Calculated properties

clean Ti(0001), ordered monolayer of the thiol C6H6S (R-SH → RS* + ½ H2, R = phenyl), 4.49 molecules per square nanometre, with 2 in the computational cell
functional: rev-vdW-DF2
remark: not checked against measurements; r2SCAN+rVV10's magnetism here may be an artefact; a ring has leant over, and binds through its carbons; without spin, though the layer may be magnetic
reaction energy per molecule (from the uncoated surface and the gas, negative if favourable): -3.77 eV
reaction energy per area (from the uncoated surface and the gas, negative if favourable): -16.9 eV/nm²

(0001)-oriented β-Si3N4 functionalized with OH (6.0 nm⁻²) and NH (6.0 nm⁻²), ordered monolayer of the silanetriol C6H3F5O3Si (O-H* + R-Si(OH)3 → O-Si(OH)2R* + H2O, R = pentafluorophenyl), 2 molecules per square nanometre, with 1 in the computational cell
functional: BEEF-vdW on rev-vdW-DF2 geometries
remark: not checked against measurements; the silanes aren't cross-linked; the uncoated surface has a lower, rebuilt form
reaction energy per molecule (from the uncoated surface and the gas, negative if favourable): -0.99 eV